Relaxed structures from a DFT study of Sc on Al's site next to interstitial N in AlN (P63mc)

They can include metastable forms, forms that only their symmetry keeps from distorting, and reference structures, such as a clean host or a free molecule. Many lattices were held, and may come from another functional. Learned potentials proposed many of the starting structures, and made any amorphous part.

A supercell with the defect (35 Al, 37 N and 1 Sc atoms, charge -3), relaxed in r2SCAN:
73
Lattice="-7.7678 -2.6908 -4.9789 7.7678 2.6908 -4.9789 4.6607 -8.0725 4.9789" pbc="T T T"
N 1.551 -0.905 -8.057
N -1.413 -0.537 -7.966
Al -0.099 -1.876 -7.585
N -1.551 -4.456 -5.609
N 4.679 -4.497 -5.553
N -0.008 -1.796 -5.607
N 3.128 -1.795 -5.566
N 4.587 0.935 -5.609
N 1.635 -4.534 -5.488
N -3.109 -1.791 -5.478
Al 0.028 -3.596 -5.059
Al 4.648 -6.293 -4.956
Al -3.114 -3.599 -5.003
Al -1.543 -0.877 -5.012
Al 1.559 -0.912 -5.022
Al 1.586 -6.322 -4.936
Al 3.138 -3.567 -4.929
Al 4.8 -0.864 -4.85
Al 6.258 1.644 -4.837
N 6.254 -0.019 -3.82
N -4.569 -6.305 -3.052
N -1.542 -6.268 -3.116
N 7.732 -6.264 -3.075
N 4.695 -6.155 -3.067
N -3.122 -3.594 -3.096
N -0.022 -3.585 -3.137
N 6.25 -3.536 -3.096
N -1.57 -0.915 -3.102
N 1.49 -0.897 -3.119
N 1.513 -6.246 -3.045
N 3.04 -3.653 -3.036
N 4.422 -1.186 -3.001
N 8.079 -1.056 -2.911
Al 6.248 -1.635 -2.618
Sc 4.75 0.848 -2.621
Al -3.048 -7.179 -2.471
Al -0.014 -7.169 -2.491
Al 6.173 -7.181 -2.501
Al -4.663 -4.497 -2.472
Al -1.564 -4.482 -2.521
Al 1.475 -4.48 -2.451
Al 7.768 -4.458 -2.491
Al 4.685 -4.383 -2.482
Al -3.136 -1.796 -2.503
Al -0.033 -1.805 -2.524
Al 3.129 -6.967 -2.408
Al 2.935 -1.888 -2.417
Al 9.51 -1.903 -2.385
N -1.534 -4.567 -0.683
N 0.076 -1.771 -0.684
N -1.549 -9.864 -0.587
N 0.013 -7.188 -0.585
N 6.172 -7.171 -0.607
N 1.513 -4.471 -0.556
N 4.663 -4.456 -0.58
N 7.766 -4.454 -0.6
N 10.891 -4.531 -0.565
N 3.105 -7.1 -0.523
N 3.07 -1.822 -0.528
Al 0.002 -8.972 0.013
Al -1.538 -6.278 -0.006
Al 7.725 -6.259 -0.044
Al 1.537 -6.247 0.045
Al 4.664 -6.248 0.034
Al 3.075 -3.604 0.041
Al 6.22 -3.543 -0.031
Al 1.542 -0.899 0.017
Al -0.107 -3.522 0.162
N 7.635 -6.212 1.833
N 1.605 -6.349 1.932
N 4.649 -6.283 1.929
Al 3.126 -7.241 2.532
Al 6.197 -7.192 2.483

A supercell with the defect (35 Al, 37 N and 1 Sc atoms, charge -3), relaxed in HSE06:
73
Lattice="-7.7678 -2.6908 -4.9789 7.7678 2.6908 -4.9789 4.6607 -8.0725 4.9789" pbc="T T T"
N 1.552 -0.905 -8.057
N -1.415 -0.537 -7.966
Al -0.098 -1.875 -7.586
N -1.551 -4.456 -5.609
N 4.679 -4.497 -5.552
N -0.009 -1.796 -5.607
N 3.127 -1.796 -5.567
N 4.588 0.935 -5.608
N 1.634 -4.534 -5.488
N -3.109 -1.79 -5.483
Al 0.028 -3.595 -5.06
Al 4.648 -6.292 -4.957
Al -3.114 -3.599 -5.004
Al -1.543 -0.877 -5.013
Al 1.558 -0.912 -5.022
Al 1.587 -6.322 -4.936
Al 3.138 -3.567 -4.929
Al 4.799 -0.864 -4.85
Al 6.258 1.646 -4.839
N 6.254 -0.018 -3.817
N -4.569 -6.305 -3.052
N -1.541 -6.269 -3.115
N 7.733 -6.264 -3.074
N 4.696 -6.154 -3.066
N -3.122 -3.594 -3.096
N -0.022 -3.585 -3.137
N 6.25 -3.536 -3.096
N -1.571 -0.916 -3.103
N 1.489 -0.897 -3.119
N 1.512 -6.246 -3.044
N 3.039 -3.654 -3.035
N 4.421 -1.184 -3
N 8.079 -1.056 -2.912
Al 6.248 -1.636 -2.619
Sc 4.753 0.846 -2.623
Al -3.048 -7.178 -2.47
Al -0.014 -7.17 -2.491
Al 6.172 -7.181 -2.5
Al -4.663 -4.497 -2.473
Al -1.564 -4.482 -2.521
Al 1.474 -4.481 -2.451
Al 7.769 -4.458 -2.49
Al 4.685 -4.382 -2.482
Al -3.136 -1.796 -2.503
Al -0.034 -1.806 -2.525
Al 3.13 -6.966 -2.408
Al 2.935 -1.889 -2.417
Al 9.509 -1.903 -2.385
N -1.535 -4.567 -0.682
N 0.076 -1.771 -0.684
N -1.549 -9.863 -0.586
N 0.013 -7.189 -0.585
N 6.172 -7.171 -0.606
N 1.513 -4.472 -0.556
N 4.663 -4.455 -0.579
N 7.766 -4.454 -0.599
N 10.891 -4.529 -0.566
N 3.105 -7.1 -0.522
N 3.069 -1.822 -0.527
Al 0.002 -8.973 0.013
Al -1.538 -6.278 -0.005
Al 7.725 -6.259 -0.044
Al 1.536 -6.246 0.045
Al 4.664 -6.247 0.034
Al 3.074 -3.604 0.041
Al 6.22 -3.543 -0.03
Al 1.541 -0.899 0.017
Al -0.107 -3.522 0.162
N 7.64 -6.215 1.835
N 1.605 -6.349 1.932
N 4.65 -6.283 1.929
Al 3.126 -7.241 2.531
Al 6.198 -7.192 2.483

A supercell with the defect (35 Al, 37 N and 1 Sc atoms, charge -3), relaxed in PBEsol:
73
Lattice="-7.7678 -2.6908 -4.9789 7.7678 2.6908 -4.9789 4.6607 -8.0725 4.9789" pbc="T T T"
N 1.547 -0.907 -8.052
N -1.423 -0.539 -7.959
Al -0.101 -1.876 -7.584
N -1.55 -4.458 -5.613
N -0.005 -1.795 -5.611
N 3.136 -1.791 -5.565
N 4.591 0.933 -5.611
N 1.64 -4.536 -5.483
N 4.68 -4.497 -5.55
N -3.11 -1.79 -5.49
Al 0.031 -3.597 -5.068
Al 4.647 -6.294 -4.956
Al -3.114 -3.599 -5.012
Al -1.542 -0.875 -5.024
Al 1.561 -0.911 -5.026
Al 1.588 -6.326 -4.934
Al 3.142 -3.564 -4.926
Al 4.794 -0.865 -4.852
Al 6.256 1.649 -4.839
N 6.254 -0.018 -3.812
N -4.565 -6.305 -3.051
N -1.538 -6.269 -3.117
N 7.73 -6.264 -3.076
N 4.696 -6.152 -3.066
N -3.124 -3.594 -3.102
N -0.024 -3.585 -3.145
N 6.251 -3.531 -3.093
N -1.575 -0.918 -3.111
N 1.485 -0.897 -3.124
N 1.511 -6.245 -3.043
N 3.039 -3.653 -3.033
N 4.419 -1.177 -2.994
N 8.083 -1.058 -2.907
Al 6.249 -1.633 -2.615
Sc 4.747 0.849 -2.62
Al -3.043 -7.179 -2.468
Al -0.011 -7.171 -2.489
Al 6.17 -7.182 -2.501
Al -4.663 -4.498 -2.476
Al -1.565 -4.481 -2.527
Al 1.47 -4.478 -2.452
Al 7.768 -4.458 -2.491
Al 4.686 -4.377 -2.481
Al -3.138 -1.797 -2.509
Al -0.038 -1.808 -2.531
Al 3.128 -6.958 -2.404
Al 2.926 -1.887 -2.412
Al 9.519 -1.909 -2.381
N -1.534 -4.563 -0.684
N 0.073 -1.775 -0.687
N -1.551 -9.866 -0.585
N 0.013 -7.187 -0.583
N 6.173 -7.17 -0.606
N 1.508 -4.469 -0.555
N 4.663 -4.455 -0.578
N 7.768 -4.455 -0.598
N 10.891 -4.539 -0.563
N 3.105 -7.097 -0.519
N 3.067 -1.823 -0.523
Al 0.001 -8.973 0.01
Al -1.537 -6.275 -0.004
Al 7.728 -6.26 -0.044
Al 1.535 -6.245 0.047
Al 4.666 -6.245 0.038
Al 3.073 -3.606 0.041
Al 6.222 -3.543 -0.031
Al 1.537 -0.9 0.02
Al -0.103 -3.524 0.161
N 7.642 -6.216 1.836
N 1.607 -6.352 1.934
N 4.65 -6.284 1.934
Al 3.129 -7.246 2.531
Al 6.2 -7.196 2.485

A supercell with the defect (35 Al, 37 N and 1 Sc atoms, charge -3), relaxed in RPBE:
73
Lattice="-7.7678 -2.6908 -4.9789 7.7678 2.6908 -4.9789 4.6607 -8.0725 4.9789" pbc="T T T"
N 1.549 -0.906 -8.052
N -1.415 -0.533 -7.96
Al -0.098 -1.875 -7.584
N -1.551 -4.458 -5.613
N -0.005 -1.795 -5.61
N 3.135 -1.792 -5.566
N 4.589 0.934 -5.612
N 1.641 -4.536 -5.482
N 4.68 -4.497 -5.55
N -3.11 -1.789 -5.482
Al 0.032 -3.597 -5.071
Al 4.647 -6.294 -4.956
Al -3.114 -3.6 -5.01
Al -1.541 -0.875 -5.022
Al 1.561 -0.911 -5.026
Al 1.588 -6.327 -4.933
Al 3.142 -3.564 -4.925
Al 4.793 -0.867 -4.854
Al 6.257 1.65 -4.841
N 6.254 -0.018 -3.814
N -4.564 -6.304 -3.051
N -1.54 -6.268 -3.118
N 7.729 -6.264 -3.074
N 4.697 -6.149 -3.066
N -3.124 -3.594 -3.101
N -0.024 -3.585 -3.147
N 6.252 -3.531 -3.093
N -1.574 -0.918 -3.11
N 1.486 -0.896 -3.125
N 1.51 -6.247 -3.042
N 3.037 -3.655 -3.032
N 4.417 -1.186 -2.995
N 8.086 -1.059 -2.905
Al 6.25 -1.635 -2.616
Sc 4.745 0.851 -2.617
Al -3.043 -7.179 -2.468
Al -0.014 -7.171 -2.489
Al 6.169 -7.181 -2.501
Al -4.663 -4.498 -2.476
Al -1.565 -4.48 -2.529
Al 1.469 -4.48 -2.452
Al 7.768 -4.458 -2.49
Al 4.687 -4.375 -2.481
Al -3.138 -1.797 -2.51
Al -0.037 -1.808 -2.533
Al 3.129 -6.955 -2.403
Al 2.923 -1.889 -2.411
Al 9.522 -1.911 -2.38
N -1.533 -4.565 -0.687
N 0.075 -1.775 -0.69
N -1.551 -9.865 -0.585
N 0.013 -7.188 -0.583
N 6.171 -7.171 -0.606
N 1.508 -4.469 -0.555
N 4.663 -4.454 -0.579
N 7.768 -4.453 -0.599
N 10.891 -4.539 -0.563
N 3.105 -7.097 -0.518
N 3.068 -1.822 -0.522
Al 0 -8.973 0.013
Al -1.537 -6.276 -0.004
Al 7.726 -6.26 -0.045
Al 1.534 -6.245 0.047
Al 4.666 -6.245 0.038
Al 3.073 -3.606 0.041
Al 6.222 -3.543 -0.032
Al 1.537 -0.899 0.021
Al -0.101 -3.525 0.16
N 7.636 -6.214 1.835
N 1.606 -6.354 1.934
N 4.648 -6.283 1.934
Al 3.128 -7.247 2.531
Al 6.197 -7.195 2.485
